| compound | symmetry | system | functional | remark | result | measured |
|---|---|---|---|---|---|---|
| ZrMnGe$_2$(100) slab | P4/nmm, No. 129 | 11.2 Å film | PBEsol | doubtful | electron spin polarization in an energy window around E$_F$ 3.45 % | - |
| Ce2Br5 | P21/m | (001) surface, 13.4 Å film | PBEsol | doubtful: differences from other cells or methods may come from unequal k-meshes, smearings or other settings | electron spin polarization in an energy window around E$_F$ 98.95 % | - |
| HfCo$_2$Ga$_5$(100) slab | I4/mmm, No. 139 | 5.9 Å film | PBEsol | doubtful | electron spin polarization in an energy window around E$_F$ -22.93 % | - |
| HfTi$_2$VSe$_8$ | P2/m, No. 10 | 2D form, 2 layers | r2SCAN+D3(BJ) | - | electron spin polarization in an energy window around E$_F$ 70.85 %; largest on-site spin moment 1.398 Bohr magnetons | - |
| Ni$_2$GaGeO$_6$ | R3, No. 146 | point defect Fe$_{Ga}$, 1 in 4 | HSE06 | - | electron spin polarization in an energy window around E$_F$ 100 %; total spin magnetic moment of the cell 17 Bohr magnetons | - |
| MgPt$_2$Ni(100) slab | I4/mmm, No. 139 | 7.8 Å film | r2SCAN+rVV10 | doubtful | electron spin polarization in an energy window around E$_F$ -42.95 % | - |
| Cu2Al5 | - | (101) film, about 8 Å thick, with Co for the outermost Cu | PBEsol | - | electron spin polarization in an energy window around E$_F$ -31.50 % | - |
| ZrNbMn$_4$ | P$\bar{3}$m1, No. 164 | - | HISS | - | electron spin polarization in an energy window around E$_F$ 2.55 %; largest on-site spin moment 4.506 Bohr magnetons | - |
| TaMoRh3Co3 | P-6m2 | neutral H interstitial, 24-atom cell | HSE12 | - | electron spin polarization in an energy window around E$_F$ -17.07 %; total spin magnetic moment of the cell 15.54 Bohr magnetons; largest on-site spin moment 2.001 Bohr magnetons | - |
| CoPt$_2$Ni(110) slab | P4/mmm, No. 123 | 3.8 Å film | r2SCAN | - | electron spin polarization in an energy window around E$_F$ -63.52 %; largest on-site spin moment 2.272 Bohr magnetons | - |
| TiAg$_2$Al(110) slab | P4/mmm, No. 123 | 4.2 Å film | PBEsol | doubtful | electron spin polarization in an energy window around E$_F$ 0.56 % | - |
| HoCuAs2 | P4/nmm | (100) surface, 3.9 Å film | PBEsol | - | electron spin polarization in an energy window around E$_F$ -60.17 %; largest on-site spin moment 3.527 Bohr magnetons | - |
| HfCo5 | F-43m | - | HISS | doubtful: the run may have ended in a false, metastable or unconverged electronic or spin state | electron spin polarization in an energy window around E$_F$ -31.37 %; largest on-site spin moment 1.843 Bohr magnetons | - |
| SrCuO2 | Cmcm | Mn substituting for Cu, 1 in 8 | r2SCAN+rVV10 | doubtful | electron spin polarization in an energy window around E$_F$ 18.47 %; total spin magnetic moment of the cell 3.976 Bohr magnetons | - |
| Ti$_2$FeCoSb$_2$ | R3m, No. 160 | point defect V$_{Sb}^{0}$ (next to 1 Co and 3 Fe), 24-atom cell | r2SCAN | doubtful | electron spin polarization in an energy window around E$_F$ -46.06 %; total spin magnetic moment of the cell 3.017 Bohr magnetons; largest on-site spin moment 2.388 Bohr magnetons | - |
| MnIrCoAl(110) slab | F$\bar{4}$3m, No. 216 | 4.1 Å film | PBEsol | doubtful | electron spin polarization in an energy window around E$_F$ 18.75 % | - |
| InCoF$_6$ | R$\bar{3}$, No. 148 | point defect V$_{Co}^{0}$, 32-atom cell | r2SCAN | - | electron spin polarization in an energy window around E$_F$ -72.70 %; total spin magnetic moment of the cell 15 Bohr magnetons; largest on-site spin moment 3.394 Bohr magnetons | - |
| FeCoAs$_4$ | P2/m, No. 10 | - | AM05 | - | electron spin polarization in an energy window around E$_F$ 11.19 %; largest on-site spin moment 0.240 Bohr magnetons | - |
| K2IrO4 | C2/m | - | LDA | doubtful: the smearing may have much effect on the result | electron spin polarization in an energy window around E$_F$ 60.48 %; largest on-site spin moment 0.358 Bohr magnetons | - |
| MgCe | Pm$\bar{3}$m, No. 221 | - | r2SCAN | doubtful | electron spin polarization in an energy window around E$_F$ 69.39 %; largest on-site spin moment 0.939 Bohr magnetons | ordered moment 1.85 μB (CsCl type, for Ce, 4.2 K) |
| HfMnPd14 | P4/mmm | neutral Hf-on-Pd antisite (site 2 of 5), 32-atom cell | PBEsol | - | electron spin polarization in an energy window around E$_F$ -0.09 %; total spin magnetic moment of the cell 8.574 Bohr magnetons; largest on-site spin moment 3.853 Bohr magnetons | - |
| Rb$_2$VCl$_5$Br | I4mm, No. 107 | - | r2SCAN+D3(BJ) | - | electron spin polarization in an energy window around E$_F$ 99.24 % | - |
| ScVAu$_4$(110) slab | P4/mmm, No. 123 | 9.7 Å film | HSE06 | doubtful | electron spin polarization in an energy window around E$_F$ -16.36 % | - |
| NiCu(001) slab | C2/m, No. 12 | 4.2 Å film | vdW-DF-cx | doubtful | electron spin polarization in an energy window around E$_F$ -61.07 % | - |